Q: What does DFT-r2SCAN give for CeRu2BP [Cmcm]?
A: The bulk modulus B is 189 GPa.

Q: What does Stillinger-Weber (force field) give for Cd2HgSe2Te [Cm]?
A: The bulk modulus B is 49 GPa.

Q: What does PET-MAD-S 1.6 (machine-learned potential) give for ordered Mo3As0.75P0.25 [Fm-3]?
A: The bulk modulus B is 224 GPa.

Task: estimate the PET-OMAD-S (machine-learned potential) result for purple plague (AuAl2) [Fm-3m].
Answer: bulk modulus B 102 GPa

Q: What does DFT-PBEsol give for HgMg2Te3 [Imm2]?
A: The bulk modulus B is 38 GPa.

Task: estimate the DFT (LDA) result for V3CuN [Pm-3m] (same cell size and shape as Co3CuN).
Answer: bulk modulus B 468 GPa

Q: What does DFT-r2SCAN give for AgPd2Zn [P4/mmm] (relaxed from P4/mmm)?
A: The bulk modulus B is 145 GPa.

Q: What does MACE-MPA-0 (machine-learned potential) give for Sr4ZnSi3 [Pmm2]?
A: The bulk modulus B is 40 GPa.